formula & symmetry & case & method & remark & result \\
\hline
a-InGaZnO$_{4}$ (cooling rate 270 K/ps) & - & O atom (bonded to 2 In and 2 Zn; 2.57 Å from the defect) at interstitial H (charge -1; as H on metal; nearest metals Zn at 1.7 Å, In at 1.8 Å, Ga at 2.5 Å, Zn at 3.3 Å and Zn at 3.3 Å) & HSE06 on r²SCAN geometries & such values missed their lab check; a learned potential made the glass; usually not the lowest form at this charge & nuclear quadrupole coupling constant C_Q of ¹⁷O -1.32 MHz \\
monoclinic ZrO2 & P21/c & N on O's site next to a vacancy of O, charge -1, on the O site with 4 Zr at 2.15 to 2.27 Å, atom: Zr with 5 O at 2.08 to 2.25 Å and 1 N at 2.14 Å, 2.1 Å from the defect & DFT (r2SCAN) & - & ground-state partial charge on zirconium from Bader analysis 2.36 e; shift in the QTAIM atomic charge of Zr from its value in the defect-free crystal -0.30 e \\
sulfur substituted for titanium at the (101) twin boundary in C54-structured TiSi$_{2}$ & - & Γ = 1/0.80 atoms/nm², orthorhombic axes labelled so that a < b < c & DFT (r2SCAN) & not checked against measurements; the host has moments that may be an artifact & change in Griffith work of interfacial separation per solute atom (Rice-Wang, negative if embrittling), solute at the energetically preferred site on either fracture surface -4.52 eV; areal change in separation energy caused by the solute, for the most favorable site on either fracture surface -0.90 J m⁻²; fracture-surface segregation energy, lowest over the sites of both surfaces, relative to substitutional solute in bulk TiSi$_{2}$ (negative = attractive) -4.91 eV \\
Cu & Fm$\bar{3}$m & N–N interstitial–interstitial complex, 108 atoms in the defect-free supercell & DFT (r2SCAN) & not checked against measurements & binding energy of the lowest-energy configuration found (positive = attractive) 0.150 eV \\
aqueous oxidation of the Si-H bond of Si(SiH3)(PH2)(OH)-H (a cluster model of silicon with phosphorus) by HO2⁻ & - & multistep oxidation in 1 M etchant with 3 extra explicit solvent waters & ωB97M-V/SMD//B3LYP-D4 & this method missed its lab check & Gibbs free energy of association of the separated reactants into the reactant complex at 25 °C -7.9 kJ/mol; Gibbs free energy change at 25 °C from the separated reactants to transition state 1 (Si-O bond-forming step) 14.6 kJ/mol; ΔG(separated reactants → intermediate adduct) at 25 °C -5.1 kJ/mol; ΔG(separated reactants → product complex) at 25 °C -455.2 kJ/mol \\
amorphous Al$_{2}$O$_{3}$ with 7.2 OH/nm² & - & reaction Mo(C6H6)2 → Mo(C6H6)* + C6H6 at a full inhibitor layer of acetylacetone (enol) (bound by Hacac + OH* → C5H7O2* + H2O; 3.6 per nm²), surface cell area 1.11 nm² & optB88-vdW//r²SCAN+rVV10 & not checked against measurements; a higher saddle may lie on the way; from a constrained structure, not a true saddle; one patch of a glass that a learned potential made; the slab has a lower form & activation barrier from the adsorbed state 4.48 eV \\
gas-phase dissociative electron attachment e⁻ + Mo(NtBu)Me → MoMe + NtBu⁻ & - & - & PBE0-D3(BJ)//ωB97X-D3(BJ) & not checked against measurements & thermodynamic energy threshold E$_{thr}$ at 0 K 3.81 eV \\
zinc-blende SiGe & - & (B$_\text{Ge}$–V$_\text{Si}$) defect complex, an ordered alloy, charge -1, spin 1, about C3v symmetry, nucleus: Si with 4 Ge at 2.40 to 2.42 Å, 2.42 Å from the atom with the most spin, mean of 3 alike & r²SCAN on HSE06 geometries & the ground state is unsure; the isotropic part lacks core polarization & ²⁹Si a$_{iso}$ -4.23 MHz; ²⁹Si dipolar hyperfine coupling T (A∥ = a$_{iso}$ + 2T) -1.01 MHz \\
reaction in which Br$_{2}$ in water oxidizes the germanium–silicon bond of the SiGe model cluster Ge(SiH$_{3}$)(OH)$_{2}$-SiH$_{3}$ & - & microsolvated by 3 additional waters, 1 mol/L etchant, concerted oxidation & PBE0-D3(BJ)/SMD//B3LYP-D4 & this method missed its lab check; ωB97M-V's barriers for Ge and SiGe are far above those from measured etch rates & effective activation Gibbs energy at 25 °C (maximum rise above the lowest preceding minimum, reactants included) 59.8 kJ/mol; log10 of the per-bond transition state theory rate in s⁻¹ at 25 °C in 1 M etchant 2.3 \\
the gas-phase dissociative ionization e⁻ + Rh(NMe2)3 → Rh(NMe2)2⁺ + NMe2 + 2 e⁻ & - & - & r²SCAN-D4//ωB97X-D3(BJ) & not checked against measurements; the double hybrid and the other functionals disagree; a ground state's spin is unsure & thermodynamic energy threshold E$_{thr}$ at 0 K 9.03 eV \\
a 3-layer stack of α-In2Se3 (fourfold side down) in AbBcA BcCaB CaAbC stacking & - & sites lettered from the bottom, anions in capitals & DFT (LDA) & not checked against measurements & cell parameter a (kept at the isolated-layer value) 3.982 angstrom \\
tetragonal (P42/nmc) Hf0.5Zr0.5O2 with Sr on 3.12% of the cation sites and compensating vacancies on 1.56% of the O sites & - & clamped to the polar phase's (001) plane at -2% biaxial strain, in its own lowest orientation, one quasi-random Zr16Hf15SrO63 cell & DFT (r2SCAN) & not checked against measurements; the tetragonal cell is distorted, and is tetragonal only on average & pseudocubic lattice parameter, shortest axis 4.956 angstrom; intermediate-length cell edge in the pseudocubic setting 5.172 angstrom; maximum pseudocubic lattice parameter 5.250 angstrom \\
the aqueous cleavage of the B-N bond of B(OH)2-NHBH2 (a cluster model of boron nitride) by OH⁻ & - & 3 further explicit waters, etchant at 1 mol/L, associative path & ωB97M-V/SMD//B3LYP-D4 & this method missed its lab check & Gibbs free energy of association of the separated reactants into the reactant complex at 25 °C 5.6 kJ/mol; ΔG‡(TS1) vs. separated reactants (B–O formation + H transfer, 25 °C) 46.3 kJ/mol; ΔG(separated reactants → intermediate adduct) at 25 °C -6.3 kJ/mol; Gibbs free energy of TS2 (B–N bond cleavage with H transfer) relative to the separated reactants at 25 °C 75.8 kJ/mol; ΔG(separated reactants → product complex) at 25 °C -35.2 kJ/mol \\
AlHF$_{2}$* on Ru(0001) & - & - & r²SCAN+rVV10//rev-vdW-DF2 & the same calculation in rev-vdW-DF2 missed its lab check & adsorption energy (negative values indicate binding) -2.88 eV; ΔE$_{f}$ (vs. Al(s), HF(g), H$_{2}$(g)) -5.05 eV \\
wurtzite AlN doped with 4.17% B on the cation sites & - & (0001) film, biaxial strain ε = 0%, one Al$_{46}$B$_{2}$N$_{48}$ quasirandom cell, no domain walls & DFT (r2SCAN) & not checked against measurements & piezoelectric tensor element e33 1.42 C/m2; piezoelectric tensor element e31 -0.55 C/m2; piezoelectric tensor element e15 -0.26 C/m2; e$_{31}$,f -0.94 C/m2 \\
monoclinic HfO$_{2}$ & - & (V$_\text{O}$–V$_\text{O}$) defect complex, charge -2, on the O site with 4 Hf at 2.14 to 2.25 Å, atom: O with 3 Hf at 2.00 to 2.33 Å, 4.0 Å from the defect & r²SCAN ΔSCF & such values missed their lab check; the ground state's spin is unsure & oxygen 1s core-electron binding energy minus its value at the same site in the defect-free lattice -0.69 eV; O 1s core-level shift with respect to the site-averaged pristine bulk value -0.94 eV; initial-state contribution to the O 1s core-level shift relative to the same site in the perfect crystal -0.58 eV; final-state contribution to the O 1s core-level shift relative to the same site in the perfect crystal -0.11 eV \\
amorphous indium gallium zinc oxide with an atomic ratio of In:Ga:Zn = 4:2:3 & - & O atom (bonded to 1 In, 1 Ga and 1 Zn; 3.31 Å from the defect) at an O vacancy holding one H (charge +1; as H on metal; the missing O was bonded to 2 In and 1 Ga; nearest metals Ga at 1.7 Å, In at 2.2 Å, In at 2.3 Å, Zn at 2.7 Å and Zn at 3.5 Å) & LAK on r²SCAN geometries & such values missed their lab check; a learned potential made the glass & nuclear quadrupole coupling constant C_Q of ¹⁷O 5.84 MHz \\
Si vacancy on Si-terminated fluorite NiSi2(111) & - & lowest-energy termination, no surface reconstruction & RPBE & the same calculation in r2SCAN missed its lab check on pure metals' adatoms; this ideal face wouldn't be stable in equilibrium & energy barrier to migration 1.03 eV \\
SiO$_{2}$ (amorphous, ordinary density, from bond switching) & - & reaction Si-O + HF → Si-F + H-O of one molecule with one Si-O bond, for cleavage of one 1.62 Å bond selected for a low transition-state energy, where the attacked Si has 4 O neighbors and the departing O has 2 Si neighbors, with an Si–O–Si angle of 122° & transition-state theory on r²SCAN+rVV10 & not checked against measurements; the glass is a bond-switching model; the attacked bond doesn't fully break; no tunnelling or back reaction & log10 of the pre-exponential factor in s⁻¹ at 900 °C, including the zero-point contribution 12.4 \\
gas-phase ion-pair formation e⁻ + iPrNH2 → CH3CHNH2⁺ + CH3⁻ + e⁻ & - & parent molecule: isopropylamine & r²SCAN-D4//ωB97X-D3(BJ) & not checked against measurements & thermodynamic energy threshold E$_{thr}$ at 0 K 9.03 eV \\
polar Pca2₁ HfO$_{2}$ containing Mg on 3.12% of cation sites together with compensating O-site vacancies on 1.56% of O sites & - & (111)-oriented film at 0% epitaxial strain, biaxial, one Hf$_{31}$MgO$_{63}$ special quasirandom structure, uniform switching through the Pbcm phase, oxygen ions passing through the cation planes & r²SCAN+rVV10 & this method missed its lab check; real films switch at far lower fields & forward intrinsic coercive field (maximum-slope estimate from the switching path) 18.1 MV/cm; E$_{c}$,int from the path's maximum slope, backward direction 17.3 MV/cm \\
4H-SiC & P6$_{3}$mc & (Mg$_\text{Si}$–Si$_\text{C}$) defect complex, polytype 4H, total charge Q = 0, local symmetry C_3v & HSE06 at r²SCAN's lattice & - & mean Mg–C distance (defect Mg to 3 C neighbours) 2.018 angstrom \\
the gas-phase dissociation SiCl4(PMe3)⁻ → SiCl3(PMe3)⁻ (as loosely held pieces) + Cl & - & - & ωB97M-V//ωB97X-D3(BJ) & not checked against measurements & 0 K dissociation energy 2.21 eV \\
reaction Si3H8* → SiH3SiH2* + SiH3* on Mo/Si-terminated tetragonal MoSi2(110) & - & - & rev-vdW-DF2 & not checked against measurements; an adsorbate has partly split & reaction energy with each species adsorbed separately -0.06 eV \\
unmodified molybdenum (110) & - & ordered monolayer of the alcohol C12H26O (R-OH → RO* + ½ H2, R = dodecyl), Γ = 3.58 molecules nm⁻², 1/cell & rev-vdW-DF2 & this kind of calculation missed its lab check; such changes were mostly too negative & work function change upon coating -1.65 eV \\
the gas-phase dissociative electron attachment e⁻ + InMe3(PMe3) → InMe2(PMe3)⁻ + CH3 & - & - & PBE0-D3(BJ)//ωB97X-D3(BJ) & not checked against measurements & thermodynamic energy threshold E$_{thr}$ at 0 K 1.99 eV \\
gas-phase dissociative ionization e⁻ + MoCpMe(CO)3 → MoMe(CO)3⁺ + Cp + 2 e⁻ & - & - & r²SCAN-D4//ωB97X-D3(BJ) & not checked against measurements & thermodynamic energy threshold E$_{thr}$ at 0 K 11.31 eV \\
the aqueous cleavage of the Si-Cl bond of Si(SiH3)3-Cl (a cluster model of silicon after a halogen's etch) by HO2⁻ (keeping its O-O bond) & - & 3 further explicit waters, etchant at 1 mol/L, associative path & PBE0-D3(BJ)/SMD//B3LYP-D4 & this method missed its lab check; the change with temperature is unreliable; rough, as its top isn't a saddle & log10 of the per-bond transition state theory rate in s⁻¹ at 80 °C in 1 M etchant 5.4 \\
gas-phase reaction Nb(NtBu)H(NEt2)2 → Nb(NtBu)(NEt2) + HNEt2 & - & - & PBE0-D3(BJ) & not checked against measurements; a ground state's spin is unsure & reaction enthalpy at 298 K 295.2 kJ/mol; ΔrS(298 K, 1 bar) 211 J/(mol K) \\
amorphous Si3N4 with 4.3 NH2 and 4.3 NH per nm² & - & tetraisopropoxohafnium adsorbed on a full inhibitor layer of acetylacetone (enol) (bound by Hacac + NH2* → C5H7O2* + NH3; 3.4 per nm²), 1.16 nm² cell & HSE06-D3(BJ)//r²SCAN+rVV10 & not checked against measurements; crowded by its periodic images; one patch of a glass that a learned potential made; the slab has a lower form & energy of molecular adsorption, with negative values meaning bound -1.29 eV \\
In-Zn-O in the amorphous phase (In:Zn at. ratio 2:1) & - & In atom (neighbours O at 2.08, 2.18, 2.22, 2.26 and 2.28 Å; nearest metal In at 3.01 Å; 1.88 Å from the defect) at an O vacancy (charge +1; the missing O was bonded to 3 In; nearest metals In at 1.5 Å, In at 1.9 Å, In at 3.4 Å, Zn at 3.5 Å and In at 3.5 Å) & DFT (r2SCAN) & a learned potential made the glass; it may ionize in a larger cell; this form is never the stable one in HSE06 & spin-up minus spin-down s-electron count in the atomic PAW sphere 0.028 electrons; p spin population ρ$_{p}$ inside the atom's PAW sphere 0.031 electrons; spin-up minus spin-down d occupation in the atom's PAW sphere 0.012 electrons \\
amorphous Al$_{2}$O$_{3}$ on an amorphous In$_{3}$GaZn$_{2}$O$_{8}$ substrate & - & model's 2 O atoms bonded to two Al, one In and one Zn in the amorphous Al2O3 in a stack & PBEsol on HSE06 geometries & atoms' shifts narrowly missed their lab check; one small model of the interface; includes this model's interface dipole & mean initial-state O 1s core-level shift (CLS), referenced to the average BE inside the a-In$_{3}$GaZn$_{2}$O$_{8}$ 0.26 eV; lower end of the range of initial-state O 1s binding energy shifts from the average line inside the amorphous In$_{3}$GaZn$_{2}$O$_{8}$ 0.16 eV; maximum initial-state O 1s XPS chemical shift, measured from the mean peak position inside the amorphous In$_{3}$GaZn$_{2}$O$_{8}$ 0.36 eV \\